Computed values

| formula | symmetry | case | method | result |
|---|---|---|---|---|
| SnSiGe2 | P-4m2 | -2% uniaxial strain along [100] | GFN1-xTB (tight binding) | energy difference ΔE with respect to the unstrained lattice 2.351 meV per atom; uniaxial stress (tension positive) -1.416 GPa |
| rhombohedral germanium(II) telluride | - | -2.4% (0001) biaxial strain | r2SCAN | energy difference ΔE with respect to the unstrained lattice 9.713 meV per atom; mean in-plane stress (negative in compression) -2.318 GPa |
| HfPdSe4 | P2/m | +3% biaxial strain in the (100) plane | rev-vdW-DF2 | energy difference ΔE with respect to the unstrained lattice 11.65 meV per atom; mean in-plane stress (negative in compression) 2.738 GPa |
| GeSe (germanium(II) selenide) | - | 2D sheet, under an in-plane biaxial strain of +1.5% | PET-OMAD-S (machine-learned potential) | energy difference ΔE with respect to the unstrained lattice 3.465 meV per atom; mean in-plane stress (σxx + σyy)/2 (negative in compression) 0.880 N/m |